Simulation summary

WMoSe2Te2 (space group P-6m2), neutral Se vacancy, 24-atom cell | rev-vdW-DF2 | mean outward shift of the defect site's first shell of neighbours: -0.068 Å | largest shift of a host atom: 0.079 Å
C3 Ge1 (space group P-4m2), neutral vacant Ge site, 32 atoms per supercell | DFT (PBE) | mean outward shift of the defect site's first shell of neighbours: -0.215 Å | largest shift of a host atom: 0.409 Å
Co2 Mo1 Si2 V1 (space group P-4m2), neutral antisite vanadium on the Mo sublattice, 24 atoms per supercell | DFT (PBE) | mean outward shift of the defect site's first shell of neighbours: -0.014 Å | largest shift of a host atom: 0.023 Å
ordered Mg0.375Zn0.625O (space group P3m1), neutral vacant O site (site 7 of 8), 48 atoms per supercell | DFT (PBEsol) | mean outward shift of the defect site's first shell of neighbours: -0.230 Å | largest shift of a host atom: 0.329 Å
LiInTe2 (space group P3m1), neutral Te vacancy (next to 1 In and 3 Li), 36-atom cell | DFT (PBEsol) | mean outward shift of the defect site's first shell of neighbours: -0.268 Å | largest shift of a host atom: 0.665 Å
ordered In0.4Al0.6Sb (space group Cm), neutral vacant In site (site 1 of 2), 30 atoms per supercell | DFT (PBE) | mean outward shift of the defect site's first shell of neighbours: -0.443 Å | largest shift of a host atom: 0.531 Å
Al2 Rh1 Ru1 (space group Pm), neutral vacant Al site (site 6 of 6), 24 atoms per supercell | DFT (PBE) | mean outward shift of the defect site's first shell of neighbours: -0.024 Å | largest shift of a host atom: 0.058 Å
Cd1 H6 Si1 (space group R-3), neutral vacant Si site, 32 atoms per supercell | DFT (PBE) | mean outward shift of the defect site's first shell of neighbours: 0.265 Å | largest shift of a host atom: 0.280 Å
Cr1 Li1 S1 Se1 (space group R3m), neutral vacant S site, 28 atoms per supercell | DFT (PBE) | mean outward shift of the defect site's first shell of neighbours: 0.242 Å | largest shift of a host atom: 0.328 Å
ordered In0.25Ga0.75S (space group P3m1), neutral vacant S site (site 4 of 4), 32 atoms per supercell | PBE+D3(BJ) | mean outward shift of the defect site's first shell of neighbours: -0.231 Å | largest shift of a host atom: 0.236 Å
I2 S1 Sb2 Se1 (space group P2_1/m), neutral vacant Se site, 24 atoms per supercell | PBE+D3(BJ) | mean outward shift of the defect site's first shell of neighbours: -0.199 Å | largest shift of a host atom: 0.549 Å
titanium(IV) oxide (TiO2) (space group Pnma), neutral vacant Ti site, 24 atoms per supercell | DFT (PBE) | mean outward shift of the defect site's first shell of neighbours: 0.347 Å | largest shift of a host atom: 1.062 Å
Ga1 In1 O3 (space group R3c), neutral vacant In site, 40 atoms per supercell | DFT (PBEsol) | mean outward shift of the defect site's first shell of neighbours: 0.140 Å | largest shift of a host atom: 0.262 Å
ordered Hf0.5Ti0.5Si1.5Ge0.5 (space group Cm), neutral vacant Si site (next to 1 Ge, 1 Si and 4 Ti), 24 atoms per supercell | r2SCAN meta-GGA | mean outward shift of the defect site's first shell of neighbours: -0.054 Å | largest shift of a host atom: 0.336 Å
ordered Ge0.125Si0.875 (space group Pm), neutral vacant Si site (site 3 of 7), 32 atoms per supercell | r2SCAN meta-GGA | mean outward shift of the defect site's first shell of neighbours: -0.144 Å | largest shift of a host atom: 0.367 Å
InGaP2 (space group Pm), neutral Ga vacancy (site 3 of 3), 24-atom cell | DFT (PBEsol) | mean outward shift of the defect site's first shell of neighbours: -0.185 Å | largest shift of a host atom: 0.279 Å
Ba2 O6 Sc1 Ta1 (space group P4/mmm), neutral antisite Sc on the Ba sublattice, 30 atoms per supercell | DFT (PBEsol) | mean outward shift of the defect site's first shell of neighbours: -0.061 Å | largest shift of a host atom: 0.452 Å
C3 Ta4 (space group R3m), neutral vacant C site (site 1 of 3), 28 atoms per supercell | DFT (PBE) | mean outward shift of the defect site's first shell of neighbours: 0.018 Å | largest shift of a host atom: 0.050 Å
Nb2CAs MAX phase (space group P6_3/mmc), neutral antisite As on the C sublattice, 32 atoms per supercell | r2SCAN meta-GGA | mean outward shift of the defect site's first shell of neighbours: 0.231 Å | largest shift of a host atom: 0.234 Å
S6 Ti2 Zr1 (space group P-3m1), neutral antisite Zr on the Ti sublattice, 36 atoms per supercell | r²SCAN+D3(BJ) | mean outward shift of the defect site's first shell of neighbours: 0.092 Å | largest shift of a host atom: 0.093 Å
Ag5 Hg1 O6 Sb1 (space group P-31c), neutral vacant Ag site (3-fold site), 26 atoms per supercell | r2SCAN meta-GGA | mean outward shift of the defect site's first shell of neighbours: -0.003 Å | largest shift of a host atom: 0.316 Å
ordered In0.5Ga0.25Al0.25N (space group I-4), neutral vacant In site (site 1 of 2), 32 atoms per supercell | DFT (PBEsol) | mean outward shift of the defect site's first shell of neighbours: 0.348 Å | largest shift of a host atom: 0.351 Å
cubic barium zirconium oxide, neutral vacant Zr site, 40 atoms per supercell | r2SCAN meta-GGA | mean outward shift of the defect site's first shell of neighbours: 0.101 Å | largest shift of a host atom: 0.112 Å
B1 lead monotelluride, neutral vacant Te site, 32 atoms per supercell | DFT (PBEsol) | mean outward shift of the defect site's first shell of neighbours: -0.118 Å | largest shift of a host atom: 0.452 Å